formula & space group & case & theory & remark & result \\
\hline
amorphous Ga-Zn-O with Ga:Zn = 5:1 & - & O atom (bonded to 3 Ga; 2.36 Å from the defect) at interstitial H (charge -1; as H on metal; nearest metals Ga at 1.6 Å, Ga at 2.4 Å, Ga at 2.9 Å, Ga at 3.0 Å and Zn at 3.1 Å) & LAK on r²SCAN geometries & such values missed their lab check; a learned potential made the glass; usually not the lowest form at this charge; the sign means little, as η is near 1 & ¹⁷O quadrupolar coupling constant C_Q 5.69 MHz \\
amorphous Al2O3 with 7.2 OH per nm² & - & reaction C2H6ClOSi* + H* → C2H7ClOSi at a full inhibitor layer of dichlorodimethylsilane (bound by SiMe2Cl2 + H* → SiC2H6Cl* + HCl; 3.6 per nm²), 1.11 nm² cell & rev-vdW-DF2//r²SCAN+rVV10 & r2SCAN+rVV10 missed its lab check on layers' densities and losses; one patch of a glass that a learned potential made; the slab has a lower form & energy barrier 0.59 eV; heat of reaction at the DFT energy level (ΔE), to adsorbed products 0.51 eV; reaction energy ΔE, products fully separated 1.12 eV; ΔE_des (gaseous product) 0.61 eV \\
C₁₀H₁₅N₂O₈⁻ = C₁₀H₁₄N₂O₈²⁻ + H⁺ in water & - & ligand, in any protonation state: ethylenediaminetetraacetate & ωB97M-V/C-PCM//B3LYP-D4 with no outer waters and a literature proton hydration energy & the same calculation in ωB97M-V/SMD missed its lab check & −log Ka at 25 °C 3.8 \\
amorphous oxide with a metal composition of In:Ga:Zn = 3:1:2 & - & O atom (bonded to 2 In and 2 Zn at 1.98 to 2.16 Å), pristine structure from quench run 6 & LAK on r²SCAN geometries & such values missed their lab check; a learned potential made the glass & ¹⁷O quadrupolar coupling constant C_Q 2.63 MHz \\
GaN(101̄0) facet whose top Ga atoms each carry one OH and whose top N atoms each carry one H & - & etch step *Ga + *NH2 + HF(g) → *Ga-F + NH3(g) (HF turning NH2 into NH3; once the site has reacted with 1 HF), 0.99 nm² surface cell & rev-vdW-DF2//r²SCAN+rVV10 & not checked against measurements; a higher saddle may lie on the way; the saddle covers only a later part of the step & E(TS) − E(adsorbed reactants) 1.14 eV; transition-state energy relative to the separated reactants 0.45 eV \\
metal-to-metal interface of fcc Ir(001) with an interfacial O dose of 15.2 × 10¹⁴ at/cm² & - & bottom-to-top order, close-packed directions parallel & RPBE & the same calculation in r2SCAN missed its lab check; an idealized interface; the parted faces rebuild; a lower structure may exist & work of separation W_sep at the weakest plane 0.72 J/m^2 \\
gas-phase dissociation Et2S2 → CH3CHSSCH2CH3 + H & - & parent molecule: diethyl disulfide & r²SCAN-D4//ωB97X-D3(BJ) & not checked against measurements & bond cleavage energy at 0 K 3.73 eV \\
one Cr atom on free-standing monolayer h-BN with a single B vacancy, at 2% biaxial tension & - & - & HSE06+rVV10 on r²SCAN+rVV10 geometries & not checked against measurements & barrier to cross the sheet from its landing position 1.12 eV \\
Ga₂O₃ in the amorphous state & - & Ga atom (bonded to 4 O; 3.74 Å from the defect) at an O vacancy (charge 0; the missing O was bonded to 3 Ga; nearest metals Ga at 1.3 Å, Ga at 1.7 Å, Ga at 2.4 Å, Ga at 3.3 Å and Ga at 3.7 Å) & DFT-r2SCAN & not checked against measurements; a learned potential made the glass; with the core hole its sign may differ & Ga 1s XPS binding energy shift (initial-state approximation) referenced to the mean of all Ga sites in the defect-free film -0.42 eV; change in the atom's initial-state Ga 1s binding energy on introducing the defect 0.26 eV \\
low quartz (silicon dioxide) & - & O interstitial next to substitutional Sn on the Si site, charge +1, spin 1/2, about C1 symmetry, nucleus: O with 1 O at 1.32 Å and 1 Sn at 2.20 Å, part of the defect and with the most spin & PBEsol on HSE06 geometries & - & a_iso(¹⁷O) -20.7 MHz; ¹⁷O dipolar hyperfine coupling T (A∥ = a_iso + 2T) -89.7 MHz; CQ(¹⁷O) 13.6 MHz; N↑ − N↓ in the atom's Voronoi cell 0.528 electrons \\
scission of chemisorbed Rh(CO) into adsorbed Rh and adsorbed CO on Al/Rh-terminated RhAl(110) & - & - & r²SCAN+rVV10//rev-vdW-DF2 & this method puts whole depositions too far uphill & reaction energy relative to isolated adsorbed species, without coadsorbate interactions 0.16 eV \\
cleavage of the CF₂C(O)OH–F bond in gas-phase CF₃COOH & - & parent molecule: trifluoroacetic acid & B2GP-PLYP-D3(BJ)//ωB97X-D3(BJ) & not checked against measurements & bond cleavage energy at 0 K 4.96 eV \\
Sn-doped m-ZrO₂ (space group P21/c), 6.25 cat.% Sn, with uncompensated O vacancies at 3.12% of O sites & - & unstressed, disorder represented by a single Zr₃₀Sn₂O₆₂ quasirandom cell & r²SCAN+rVV10 & - & mean BEC of Sn 3.43 e; mean BEC of Zr 5.34 e; mean BEC of O -2.69 e \\
reaction Cu(acac)2* → Cu(CH3C(O)CHC(CH2)O)(acac)* + H* on Al-terminated θ-CuAl2(001) precovered with 1.1 acac per nm² & - & 1.83 nm² cell, acac: acetylacetonate & RPBE//rev-vdW-DF2 & - & transition-state energy relative to the gas-phase reactant -0.81 eV \\
monoclinic hafnium dioxide & P2₁/c & O monovacancy next to substitutional In on the Hf site, charge +2, spin 1/2, on the O site with 3 Hf at a mean 2.08 Å, about C1 symmetry, nucleus: In with 6 O at 2.09 to 2.22 Å, part of the defect, 2.2 Å from the atom with the most spin & r²SCAN on HSE06 geometries & - & N↑ − N↓ in the atom's Voronoi cell -0.005 electrons \\
gas-phase dissociation i-C3F7OCH3 → CH3OCFCF3 + CF3 & - & parent molecule: heptafluoroisopropyl methyl ether & B2GP-PLYP-D3(BJ)//ωB97X-D3(BJ) & not checked against measurements & bond cleavage energy at 0 K 3.62 eV \\
In₂O₃ in the amorphous state & - & O atom (bonded to 3 In; 3.10 Å from the defect) (the lower in coupling of 2 such) at an O vacancy holding one H (charge +1; as H on metal; the missing O was bonded to 3 In; nearest metals In at 2.1 Å, In at 2.3 Å, In at 3.1 Å, In at 3.7 Å and In at 3.9 Å) & DFT-r2SCAN & such values missed their lab check; a learned potential made the glass; includes a lasting rearrangement of the glass & ¹⁷O quadrupolar coupling constant C_Q -4.58 MHz; η (EFG) 0.85 \\
gaseous Pd(allyl)H⁻ & - & doublet, anion of: (allyl)hydridopalladium & ωB97X-D3(BJ) & - & Hirshfeld partial charge on palladium 0.16 e; Hirshfeld fragment charge q(allyl) -0.76 e; partial charge (Hirshfeld) of the lone H on central Pd -0.40 e; Hirshfeld atomic spin population of palladium 0.64; Hirshfeld spin population on the allyl ligand 0.32; Hirshfeld spin population of the monatomic H ligand on the central Pd 0.04 \\
gas-phase reaction W(CF3)F5 → WF5 + CF3 & - & - & CCSD(T)//PBE0-D3(BJ) & - & bond dissociation enthalpy (BDE) at 298 K 167.7 kJ/mol \\
face-centered cubic metallic rhodium & - & substitutional Ir impurity & DFT-PBEsol & this method missed its lab check & Ω_rel 0.5 Å3; slope of the defect formation energy versus biaxial strain in the (111) plane (tensile positive) -14 meV/%; ∂E_form/∂ε for [100] uniaxial loading with free lateral relaxation, tensile strain positive -4 meV/% \\
α-silicon nitride & - & substitutional Ag on the Si site, at the 6c position, 4 × N at ⟨d⟩ = 1.74 Å & DFT-r2SCAN & this charge state isn't settled & Bader charge on Ag for defect charge state q = +1 1.06 e; Bader charge on Ag for defect charge state q = 0 1.00 e; Bader charge on Ag for defect charge state q = -1 0.89 e \\
TiAl3 & I4/mmm & C trapped at a vacancy of Ti, C next to 4 Al and 1 Ti, including the vacancy's formation, C taken from CH4 with release of H2, removed Ti referred to the pure element & r²SCAN+rVV10 on rescaled r²SCAN geometries & not checked against measurements; a site further from the vacancy may bind it more & heat of solution without zero-point correction 4.74 eV; heat of solution with the ZPE correction calculated in r2SCAN 4.18 eV \\
aluminum & Fm3̄m & generalized stacking fault at half the 1/6[112̄] slip vector on (111), short repeat cell & RPBE on r²SCAN geometries & not checked against measurements & γ_GSF 147 mJ/m² \\
gas-phase reaction ZnHBr → Zn + HBr & - & - & CCSD(T)//PBE0-D3(BJ) & not checked against measurements & enthalpy of activation at 298 K (one step) 270.2 kJ/mol \\